(100) Heusler Ni2MnGe surface (space group Fm-3m, #225), top layer a half-occupied layer of Ni, then MnGe; r2SCAN; outer atoms move out from slab middle (Ni) -0.31 Å
Ba3AlF9 (space group Pnma, #62), point defect Ba_i; r2SCAN with HSE06 band edges (remark: further charges may be stable); zero phonon line (hole capture at charge +1) 7.30 eV; relaxation energy (hole capture at charge +1) 1.34 eV; mean phonon energy (hole capture at charge +1) 38 meV; lower bound on the Huang Rhys factor (hole capture at charge +1) 34.9; classical barrier to nonradiative capture (hole capture at charge +1) 6.62 eV; emission peak if radiative (hole capture at charge +1) 5.96 eV
CuZn2AlTe4 (space group I-42m, #121), point defect In_Zn; r2SCAN+rVV10 with HSE06 band edges; unpaired electrons (charge +1) 0.00; unpaired electrons (charge 0) 1; unpaired electrons (charge -1) 0.00
(011) Ta11Ru surface (space group Immm, #71), top layer a half-occupied layer of Ru, then Ta; r2SCAN; tensile surface stress averaged over directions 2.3 N/m
Au4SnSb3 (space group Pm-3m), (111) surface, ending in SnSb3 over 4 Au and, on the other side, ending in 4 Au over SnSb3; r2SCAN; mean surface energy 0.82 J/m²; mean tensile surface stress averaged over directions -0.6 N/m
clinopyroxene CaMgGe2O6, point defect Mg_Ca, at the allowed chemical potentials that minimize its formation energy; r2SCAN with HSE06 band edges; formation energy with Fermi level in mid gap 0.45 eV
Ba2LaSbO6 (space group R-3, #148), point defect La_Ba; DD-RSH-CAM; transition level above valence band (+1/-1) 5.46 eV; transition level below conduction band (+1/-1) 1.78 eV
(101) ZrTi2Ga4 surface (space group I4/mmm, #139), top layer 2 Ga, then Ti; r2SCAN; surface energy 1.54 J/m2